| crystal | functional | remark | ΔE of reaction with adsorbates at infinite separation [eV] |
|---|---|---|---|
| CH₂CH* → CH₂* + CH* step on the Si-terminated IrSi(011) surface, indexed with b < a < c | r2SCAN+rVV10//rev-vdW-DF2 | not checked against measurements | 0.84 |